Simulation summary

Cd3PbSe3Te (space group Pmm2), As_Te, 1/4 substitution; PBEsol; substitutional energy 1.4 eV
Sn5SiGe6 (space group P1), Pb_Sn (next to 3 Ge and 1 Sn), 1/10 substitution; PBEsol; substitutional energy 0.6 eV
ZrPd3Ge2 (space group Pmc21), Hf substituting for Zr, 1 in 4; r²SCAN+SOC (remark: doubtful: it includes the strain energy of another functional's geometry); substitutional energy 0.3 eV
wurtz-stannite ZnCu2SiS4, Te_Zn, 1/4 substitution; PET-OMat-S (machine-learned potential); substitutional energy 3.3 eV
ZnPt3Sr2Ge4 (space group C222), Sn_Ge (site 3 of 3), 1/12 substitution; PBEsol; substitutional energy -0.1 eV
K2Rb3CsAs2 (space group P3m1), Sr_Cs, 1/4 substitution; PBEsol; substitutional energy -0.3 eV
Hf5AlSn2 (space group C2/c), Ta substituting for Hf (15-fold site), 1 in 20; HSE06; substitutional energy 0.5 eV
Mo3TiS7Se (space group Pm), Te_S (site 6 of 7), 1/28 substitution; r²SCAN+D3(BJ); substitutional energy 1.4 eV
ordered AlP0.5As0.5 (space group C222), Te_As (site 1 of 2), 1/12 substitution; GAM (remark: doubtful: it includes the strain energy of another functional's geometry); substitutional energy 1.4 eV
ZrIrSn (space group P-62c), Au substituting for Ir (10-fold site), 1 in 12; r2SCAN; substitutional energy 0.5 eV
HgCd2S2Se (space group Imm2), P_Se, 1/5 substitution; PBEsol; substitutional energy 1.7 eV
Hf3GeCN (space group P-3m1), Al_Ge, 1/6 substitution; HSE06 (remark: doubtful: it includes the strain energy of another functional's geometry); substitutional energy 0.1 eV